Computed values

Calculations on CuPbOSe in P4/nmm (wavelength: 555, thickness: 200) with PBEsol, for the best-conducting or the mean polarisation (remark: above a zero of ε1 at 1.47 eV that is too damped to count) yield a ħω_p of the lowest plasmon (most conductive polarisation or polarisation average) of 12.24 eV.
With r²SCAN, for the best-conducting or the mean polarisation, we obtain for Nb3BaO8 in Amm2 a ħω_p of the lowest plasmon (most conductive polarisation or polarisation average) of 1.39 eV.